| Crystal | Case | Theory | Remark | IAO-derived net atomic charge q(Si) in the ground state [e] |
|---|---|---|---|---|
| (001)Si/SiO$_2$ structure (model no. 3) | Si atom (bonded to 1 H at 1.59 Å and 3 Si at 2.31 to 2.33 Å; bonded to the added H; 7.4 Å into the Si from the interface) at interstitial H (charge +1; 8.3 Å into the Si from the interface) in a stack | HSE06 | one small model of the interface | 0.23 |